DFT results

| Crystal | Symmetry | Method | Result |
|---|---|---|---|
| Y12InGa6 | Im-3 | r2SCAN | electrons per atom (filled shells, Y 4d) 1.9; band centre from the Fermi level (filled shells, Y 4d) -1.33 eV; electrons per atom (filled shells, In 5s) 1.2; band centre from the Fermi level (filled shells, In 5s) -5.69 eV; electrons per atom (filled shells, In 5p) 2.9; band centre from the Fermi level (filled shells, In 5p) -1.63 eV |
| La6Ge2RuS14 | P3 | r2SCAN + SOC | valence spin splitting 9 meV; valence spin splitting coefficient α 0.07 eV Å; conduction spin splitting 0.00 meV |
| Mg2Pd3Al | Cmmm | r2SCAN | elastic constant (C44) 71.7 GPa; elastic constant (C55) 71.7 GPa; elastic constant (C66) 16.2 GPa |
| BaZnGe | P63/mmc | r2SCAN | interband ε2 (3 eV) 14; interband ε2 (5 eV) 7.1 |
| RuBaF6 | P-1 | r2SCAN shifted to the HSE06 gap | refractive index at long wavelengths 1.66; electronic permittivity 2.76; refractive index at 589 nm 1.69; birefringence at long wavelengths 0.050; birefringence at 589 nm 0.050; onset of direct absorption at 1 per μm 2.58 eV |
| BiAu3Sr2 | Fmmm | r2SCAN | mean Bader charge (Sr) 1.47 e; mean Bader charge (Au) -0.78 e; mean Bader charge (Bi) -0.60 e |
| PbIrRbH6 | P3m1 | r2SCAN + SOC | valence spin splitting 160 meV; conduction spin splitting 74 meV; conduction spin splitting coefficient α 0.58 eV Å |
| Pt3LaGe | P4mm | r2SCAN | elastic constant (C11) 207 GPa; elastic constant (C12) 94.6 GPa; elastic constant (C13) 114 GPa; elastic constant (C33) 219 GPa; elastic constant (C44) 57.8 GPa; elastic constant (C66) 54.5 GPa |
| NbRb2Cl6 | Fm-3m | r2SCAN+rVV10 | electrons per atom (filled shells, Rb 4p) 6.0; band centre from the valence band top (filled shells, Rb 4p) -10.94 eV; electrons per atom (filled shells, Nb 4d) 3.5; electrons per atom (filled shells, Cl 3p) 5.5; band centre from the valence band top (filled shells, Cl 3p) -3.88 eV |
| Mn2SrC2 | I4/mmm | r2SCAN | field gradient Vzz (Sr) -8.23 ×10²¹ V/m²; field gradient's asymmetry (Sr) 0.00; quadrupole coupling size (Sr) 60.7 MHz; highest NQR line (Sr) 10.1 MHz; field gradient Vzz (Mn) 6.10 ×10²¹ V/m²; field gradient's asymmetry (Mn) 0.00 |
| UNa2O4 | Cmmm | r2SCAN | mean Bader charge (Na) 0.89 e; mean Bader charge (U) 2.91 e; mean Bader charge (O) -1.17 e |
| CuNiTa | P-6m2 | r2SCAN | nearest neighbours (Ni–Cu) 2.40 Å; nearest neighbours (Ta–Ta) 2.63 Å |
| C19H13BrO2 | P21 | r2SCAN+rVV10 shifted to the HSE06 gap | refractive index at long wavelengths 1.86; electronic permittivity 3.46; refractive index at 589 nm 1.93; birefringence at long wavelengths 0.182; birefringence at 589 nm 0.220; Abbe number 16 |
| Gd2GeAt2 | P-3m1 | r2SCAN+rVV10 | field gradient Vzz (Gd) 0.00 ×10²¹ V/m²; field gradient Vzz (Ge) 0.34 ×10²¹ V/m²; field gradient's asymmetry (Ge) 0.00; quadrupole coupling size (Ge) 1.61 MHz; highest NQR line (Ge) 0.268 MHz; field gradient Vzz (At) 9.50 ×10²¹ V/m² |
| VW2 | Fmmm | r2SCAN | resistivity times mean free path along worst axis 9.42 ×10⁻¹⁶ Ω m² |
| Al8Ir2V | Immm | r2SCAN | formation energy -0.63 eV/atom |
| Sn3AlPt4La2 | P-4m2 | r2SCAN | states at the Fermi level per eV per atom of its element (La 5d) 0.81; states at the Fermi level per eV per atom of its element (La 4f) 0.087; states at the Fermi level per eV per atom of its element (Pt 5d) 0.30; states at the Fermi level per eV per atom of its element (Al 3p) 0.49; states at the Fermi level per eV per atom of its element (Sn 5s) 0.029; states at the Fermi level per eV per atom of its element (Sn 5p) 0.41 |
| In2ScY | Pmmm | r2SCAN | states at the Fermi level per eV per atom of its element (Y 4d) 0.61; states at the Fermi level per eV per atom of its element (Sc 3d) 0.96; states at the Fermi level per eV per atom of its element (In 5s) 0.035; states at the Fermi level per eV per atom of its element (In 5p) 0.22 |
| MnMo3Nb6 | P21/m | r2SCAN | electrons per atom (filled shells, Nb 4d) 4.2; band centre from the Fermi level (filled shells, Nb 4d) -2.01 eV; electrons per atom (filled shells, Mo 4d) 5.3; band centre from the Fermi level (filled shells, Mo 4d) -2.04 eV; electrons per atom (filled shells, Mn 3d) 5.6; band centre from the Fermi level (filled shells, Mn 3d) -2.46 eV |
| Ga4Ni4Y3 | I-43m | r2SCAN | unscreened plasma energy of free electrons 2.93 eV; lowest plasmon 13.98 eV; plasmonic quality −ε1/ε2 at 633 nm 0.15; sunlight absorbed by an opaque piece 46 %; daylight through a 10 nm film 29 %; mean interband ε2 from 800 to 2500 nm 34 |
| AlZnBa2F9 | Pnma | r2SCAN | field gradient Vzz (Zn) 1.14 ×10²¹ V/m²; field gradient's asymmetry (Zn) 0.00; quadrupole coupling size (Zn) 3.35 MHz; highest NQR line (Zn) 1.01 MHz; field gradient Vzz (Al) 0.31 ×10²¹ V/m²; field gradient's asymmetry (Al) 0.67 |
| TiVMn2 | P4/mmm | r2SCAN | electrons per atom (filled shells, Ti 3d) 3.0; band centre from the Fermi level (filled shells, Ti 3d) -1.83 eV; electrons per atom (filled shells, V 3d) 3.9; band centre from the Fermi level (filled shells, V 3d) -1.95 eV; electrons per atom (filled shells, Mn 3d) 5.9; band centre from the Fermi level (filled shells, Mn 3d) -2.11 eV |
| ZnIr2W | P4/mmm | r2SCAN | absorption of a small sphere in water (400 to 700 nm) 10 μm²/μm³; absorption of a small sphere in water (700 to 1350 nm) 5.5 μm²/μm³ |
| PtLaSi | P-6m2 | r2SCAN | electrons per atom (filled shells, La 5d) 2.0; band centre from the Fermi level (filled shells, La 5d) -2.54 eV; electrons per atom (filled shells, La 4f) 0.2; band centre from the Fermi level (filled shells, La 4f) -1.81 eV; electrons per atom (filled shells, Pt 5d) 9.0; band centre from the Fermi level (filled shells, Pt 5d) -3.67 eV |